DFT results

am-SiO2 with a surface OH concentration of 4.1 per nm², C atom (in a molecule with no bond to the surface; bonded to H and 2 O) of intact adsorbed HCOOH, coverage 0.69 × 10¹⁴ cm⁻² by r2SCAN on r2SCAN+rVV10 geometries (remark: one small patch, and a learned potential made the glass; the surface is metastable, as it has a lower form) -> Bader charge of C (ground state) 1.64 e
Ru(0001) slab with an ordered (2×2) overlayer of O adatoms in threefold hcp positions (¼ monolayer), C atom (bonded to 2 H, N and C; C-N 1.41 Å, C-C 1.52 Å) of intact adsorbed trimethyl(pyrrolidino)silane, coverage 0.99 × 10¹⁴ cm⁻² by r2SCAN on r2SCAN+rVV10 geometries -> Bader charge of C (ground state) 0.42 e, Bader charge of C (with the core hole, counting its charge) -0.68 e, adsorbate's gain of Bader electrons with the core hole (which overstates the charge transfer) 0.51